Calculated properties

r2SCAN molecular dynamics predicts that a recoiling In atom in InGaAs2 (CuAu-ordered zinc blende structure, bonded to 4 As, 144-atom cell at 0 K, kicked about 3° off [111], 2° from pointing at a bonded neighbour, on a line that passes 0.1 Å from the As atom 2.6 Å ahead, one trajectory after a recoil of 10.9 eV) has a kinetic energy of the struck atom (at 7.85 fs) of 10.20 eV, a kinetic energy of the struck atom (at 10.57 fs) of 9.50 eV, a kinetic energy of the struck atom (at 16.37 fs) of 6.99 eV, a kinetic energy of the struck atom (at 23.47 fs) of 3.12 eV, a kinetic energy of the struck atom (at 34.03 fs) of 0.41 eV and a kinetic energy of the struck atom (at 49.33 fs) of 0.04 eV.

r2SCAN molecular dynamics gives a primary O recoil in hafnium oxide (HfO2) (m-phase (baddeleyite, a < b < c, β = 99°), PKA coordinated by 4 Hf, 192 atoms, T = 0 K, recoil along [-0.2 -0.29 -1] at 33° to a bonded-neighbour direction, passing 0.9 Å from the O atom 2.5 Å downrange, one trajectory, E_PKA = 42.8 eV) a kinetic energy of the struck atom (at 2.48 fs) of 40.19 eV, a kinetic energy of the struck atom (at 3.98 fs) of 34.90 eV, a kinetic energy of the struck atom (at 5.54 fs) of 26.64 eV, a kinetic energy of the struck atom (at 8.54 fs) of 22.30 eV, a kinetic energy of the struck atom (at 12.63 fs) of 16.95 eV and a kinetic energy of the struck atom (at 18.89 fs) of 12.20 eV.